DFT results

GGA-PBE predicts that the (110) face of Ba2Te3 in I4_1md (4.7 Å thick film) has an ionization energy of 4.28 eV.
RPBE gives the (100) face of NaZnSb in P4/nmm (6.6 Å thick film) an ionization energy of 3.22 eV.
HSE06@PBE predicts that a two-dimensional crystal of ordered InSe0.5S0.5 in Cm (1 layer thick) (remark: doubtful) has an ionization energy of 6.04 eV.
PW91 predicts that the (100) face of Si3GeSn2 in I-4m2 (H-terminated 6.2 Å slab) has an ionization energy of 4.61 eV.